Task: estimate the GGA-PBEsol result for ordered LiGaSe1.5Te0.5 (#5).
Answer: formation enthalpy -0.80 eV atom⁻¹

Q: What does r²SCAN give for AlFeMn2Nb2 (#63) (remark: doubtful: it includes the strain energy of another functional's geometry)?
A: The formation enthalpy is -0.13 eV atom⁻¹.

Q: What does LDA give for C16H28N2O2Hg (#5) (remark: doubtful: it includes the strain energy of another functional's geometry)?
A: The formation enthalpy is -0.24 eV atom⁻¹.

Q: What does GGA-PBEsol give for W2CoIrSi2 (R-3m)?
A: The formation enthalpy is 0.11 eV atom⁻¹.

Q: What does HSE give for Rh7Mn (#225) (remark: doubtful: it includes the strain energy of another functional's geometry)?
A: The formation enthalpy is -0.16 eV atom⁻¹.

Task: estimate the r²SCAN result for CoCaSb2 (#129) (remark: doubtful).
Answer: formation enthalpy -0.50 eV atom⁻¹

Task: estimate the MACE-MPA-0+D3(BJ) (machine-learned potential) result for Na2H4BO4Cl (#129).
Answer: formation enthalpy -1.80 eV atom⁻¹

Task: estimate the r²SCAN result for VNa3Se4 (#71) (remark: doubtful: it includes the strain energy of another functional's geometry).
Answer: formation enthalpy -0.93 eV atom⁻¹

Task: estimate the optB88-vdW result for Al6Ni4CoIr (#107).
Answer: formation enthalpy -0.70 eV atom⁻¹

Task: estimate the TM result for Ga2SbP2As (Pmm2) (remark: doubtful: it includes the strain energy of another functional's geometry).
Answer: formation enthalpy 0.06 eV atom⁻¹

Task: estimate the HSE result for ZnCuS2O8 (#12).
Answer: formation enthalpy -1.35 eV atom⁻¹

Task: estimate the r²SCAN result for ordered TiPdGe0.5Si0.5 (#26).
Answer: formation enthalpy -0.81 eV atom⁻¹

Task: estimate the PBEsol+D3(BJ) result for ordered Mg0.25Cd0.25Hg0.5S (#25) (remark: doubtful: it includes the strain energy of another functional's geometry).
Answer: formation enthalpy -0.63 eV atom⁻¹

Q: What does MS-B86bl give for ZnCuRhY3Mg3 (#190) (remark: doubtful: it includes the strain energy of another functional's geometry)?
A: The formation enthalpy is -0.38 eV atom⁻¹.

Task: estimate the vdW-DF2 result for Ti2Mo2C3N (R-3m).
Answer: formation enthalpy -0.63 eV atom⁻¹

Q: What does rev-vdW-DF2 give for Zr2HfSe3Te2S (#8)?
A: The formation enthalpy is -1.24 eV atom⁻¹.

Task: estimate the r²SCAN result for CaTiF6 (R-3).
Answer: formation enthalpy -3.92 eV atom⁻¹

Q: What does optB88-vdW give for LaIrZn (P-62m) (remark: doubtful: it includes the strain energy of another functional's geometry)?
A: The formation enthalpy is -0.69 eV atom⁻¹.

Task: estimate the GGA-PBEsol result for ordered W0.75Mo0.25N (#42).
Answer: formation enthalpy -0.36 eV atom⁻¹

Task: estimate the WC result for LuMgSn2 (P4/nmm).
Answer: formation enthalpy -0.46 eV atom⁻¹

Task: estimate the GGA-PBEsol result for Al4RuNi2 (#160).
Answer: formation enthalpy -0.20 eV atom⁻¹

Task: estimate the GGA-PBEsol result for GaCr6P (#200).
Answer: formation enthalpy -0.27 eV atom⁻¹

Task: estimate the PET-OMat-S (machine-learned potential) result for AuNiBa6 (#163).
Answer: formation enthalpy -0.20 eV atom⁻¹

Task: estimate the PBEsol+D3 result for HgN4H8Cl2 (#12) (remark: doubtful: it includes the strain energy of another functional's geometry).
Answer: formation enthalpy -0.50 eV atom⁻¹

Task: estimate the LDA result for MnAgIn2Te4 (I-42m) (remark: doubtful: it includes the strain energy of another functional's geometry).
Answer: formation enthalpy -0.04 eV atom⁻¹

Task: estimate the SCAN result for monofluorosilane (#14) (remark: doubtful: it includes the strain energy of another functional's geometry).
Answer: formation enthalpy -0.80 eV atom⁻¹

Q: What does GGA-PBEsol give for VNbLi2Te4 (#187)?
A: The formation enthalpy is -0.62 eV atom⁻¹.

Q: What does vdW-DF give for AlCu6Ge (#123) (remark: doubtful: it includes the strain energy of another functional's geometry)?
A: The formation enthalpy is 0.03 eV atom⁻¹.

Q: What does BEEF-vdW give for Ti6Cd2C (Fm-3m) (remark: doubtful: it includes the strain energy of another functional's geometry)?
A: The formation enthalpy is -0.16 eV atom⁻¹.

Task: estimate the SCAN result for ordered SnCdS1.5Te0.5 (#99) (remark: doubtful: it includes the strain energy of another functional's geometry).
Answer: formation enthalpy -0.41 eV atom⁻¹

Q: What does PET-OMAD-S (machine-learned potential) give for Ga4B4As6BiSb (#6)?
A: The formation enthalpy is 0.10 eV atom⁻¹.

Task: estimate the MACE-MPA-0 (machine-learned potential) result for Ga3Ir7 (#12).
Answer: formation enthalpy -0.06 eV atom⁻¹